{"formula": "rutile SnO2", "sg": "P42/mnm, #136", "xc": "DFT-PBE", "calculated E_g (direct) [eV]": 0.681, "experiment": "band gap 3.6 eV (tetragonal)"}
{"formula": "tetragonal ZrHfN2", "sg": "I41/amd, #141", "case": "(001) surface, 6.8 Å thick film", "xc": "DFT-PBEsol", "remark": "doubtful: it includes the strain energy of another functional's geometry", "γ_surf [J/m²]": 1.71}
{"formula": "Al3Ga5Te2Se2S4", "case": "sheet", "xc": "MACE-MPA-0 (machine-learned potential)", "ΔE_f [eV atom⁻¹]": -0.62}
{"formula": "Ru4CoNiAl6", "sg": "Cmmm", "xc": "DFT-PBEsol", "remark": "doubtful", "average DOS within approximately ±0.4 eV of the Fermi level [states/eV per atom]": 0.517, "spin polarization near the Fermi level [%]": -8.86}